First-principles data

| Compound | Space group | Case | Method | Remark | Result |
|---|---|---|---|---|---|
| orthorhombic B<sub>3</sub>P<sub>2</sub>N | Cmcm, no. 63 | - | rev-vdW-DF2 | - | a 8.959 Å; b-axis length 5.163 Å; unit-cell parameter c 6.872 Å; density 2.265 g cm⁻³; mean nearest-neighbor separation 1.594 Å; avg. interlayer spacing 3.436 Å |
| rhombohedral TiTaCo<sub>8</sub>Cu<sub>2</sub> | R3m, no. 160 | - | DFT-PBE | - | near-Fermi-level density of states (DOS, window half-width ≈ 0.4 eV) 1.234 states/eV per atom; spin polarization near E<sub>F</sub> -48.42 %; maximum site-projected spin moment 0.981 Bohr magnetons |
| rhombohedral GaInO<sub>3</sub> | R3c, no. 161 | Pb substituting for In, 25% Pb-doped | r²SCAN+D3(BJ) | - | maximum site-projected spin moment 0.207 Bohr magnetons |
| Y<sub>3</sub>BiO<sub>4</sub>Cl<sub>4</sub> | - | sheet | HSE06@PBE | doubtful | IP 7.14 eV |